α-quartz SiO2 (P3221, No. 154), Cu–C complex (Cu_i–C_O), spin magnetic moments of 1 and 2 μB in charge states +2 and +1, respectively; HSE06 (remark: may be a broken-symmetry spin state; the spin is unsure; one vibration describes it poorly; such values missed their lab check); Huang Rhys factor (charge +2, from the geometry of charge +1): 53; effective phonon energy (charge +2, along the +2/+1 configuration coordinate): 16 meV; Huang Rhys factor (charge +1, from the geometry of charge +2): 67; effective phonon energy (charge +1, along the +2/+1 configuration coordinate): 12 meV; emission width at 0 K (electron capture at charge +2): 0.52 eV
zincite (ZnO), vacancy–In complex (V_O–In_Zn), net spin moment: 0 μB for charge +3, 1 μB for charge +2, metastable defect configuration for charge +2; HSE06 (remark: one charge is never the lowest (negative U); the pair isn't bound at some charges; one vibration describes it poorly; from an extrapolated curve; such values missed their lab check); Huang Rhys factor (charge +2, from the geometry of charge +3): 77
β-Ga2O3 (C2/m), P on O's site, on the O site with 3 Ga neighbours at a mean 1.91 Å, net spin 0 μB at charge +1 and 1 μB at charge 0, in a metastable form at charge +1; DD-r2SCAN (remark: a lower electronic state was found; one charge is never the lowest (negative U); one vibration describes it poorly; from an extrapolated curve; such values missed their lab check); Huang Rhys factor (charge 0, from the geometry of charge +1): 58
monoclinic ZrO2 (P21/c), interstitial Zr, net spin 0 μB at charge 0 and 1 μB at charge -1, in a metastable form at charge 0; r²SCAN (remark: one vibration describes it poorly; from an extrapolated curve; such values missed their lab check); Huang Rhys factor (charge -1, from the geometry of charge 0): 31
HfZrO4 (Pc), vacancy of Hf, net spin 0 μB at charge -2 and 1 μB at charge -3, in a metastable form at charge -3; HISS (remark: a lower electronic state was found; one charge is never the lowest (negative U); one vibration describes it poorly; from an extrapolated curve; such values missed their lab check); Huang Rhys factor (charge -3, from the geometry of charge -2): 95
β-Si3N4, O–Hf complex (O_i–Hf_Si), spin magnetic moments of 0 and 1 μB in charge states 0 and -1, respectively; DD-r2SCAN (remark: a lower electronic state was found; one charge is never the lowest (negative U); one vibration describes it poorly; such values missed their lab check); Huang Rhys factor (charge 0, from the geometry of charge -1): 65; effective phonon energy (charge 0, along the 0/-1 configuration coordinate): 42 meV; Huang Rhys factor (charge -1, from the geometry of charge 0): 59; effective phonon energy (charge -1, along the 0/-1 configuration coordinate): 51 meV
α-Al2O3, N atom occupying an O lattice site (N_O), spin magnetic moments of 0 and 1 μB in charge states +1 and 0, respectively; r²SCAN (remark: the spin is unsure; a lower electronic state was found; one vibration describes it poorly; such values missed their lab check); Huang Rhys factor (charge +1, from the geometry of charge 0): 17; effective phonon energy (charge +1, along the +1/0 configuration coordinate): 57 meV; Huang Rhys factor (charge 0, from the geometry of charge +1): 83; effective phonon energy (charge 0, along the +1/0 configuration coordinate): 52 meV; emission width at 0 K (electron capture at charge +1): 1.33 eV
monoclinic HfO2 (P21/c, No. 14), O–H complex (O_i–H_i), net spin moment: 1 μB for charge -2, 0 μB for charge -3, metastable defect configuration for charge -3; HSE06 (remark: one charge is never the lowest (negative U); the pair isn't bound at some charges; one vibration describes it poorly; from an extrapolated curve; such values missed their lab check); Huang Rhys factor (charge -3, from the geometry of charge -2): 96
hexagonal La2O3, Sn atom occupying a La lattice site (Sn_La), net spin moment: 0 μB for charge -1, 1 μB for charge -2, metastable defect configuration for charge -1; HSE06 (remark: one charge is never the lowest (negative U); one vibration describes it poorly; such values missed their lab check); Huang Rhys factor (charge -1, from the geometry of charge -2): 79; effective phonon energy (charge -1, along the -1/-2 configuration coordinate): 21 meV; effective phonon energy (charge -2, along the -1/-2 configuration coordinate): 13 meV
diamond cubic Si, Cl–As complex (Cl_i–As_Si), net spin moment: 1 μB for charge +1, 0 μB for charge 0, metastable defect configuration for charge 0; HISS (remark: one charge is never the lowest (negative U); one vibration describes it poorly; such values missed their lab check); Huang Rhys factor (charge +1, from the geometry of charge 0): 20; effective phonon energy (charge +1, along the +1/0 configuration coordinate): 17 meV; Huang Rhys factor (charge 0, from the geometry of charge +1): 15; effective phonon energy (charge 0, along the +1/0 configuration coordinate): 16 meV; emission width at 0 K (electron capture at charge +1): 0.03 eV; emission width at 0 K (hole capture at charge 0): 0.07 eV